Crystal & Symmetry & System & Theory & Result \\
\hline
antiperovskite Ba3SnO & Pm-3m & Br substituting for O, 1 in 8 & r²SCAN & substitution energy E_sub 3.40 eV \\
Br4 In1 Rb1 Tl2 & P2/m & - & mBEEF & theoretical largest Eg near the Fermi energy 2.417 eV; theoretical energy separation between the highest filled and lowest empty states 2.417 eV \\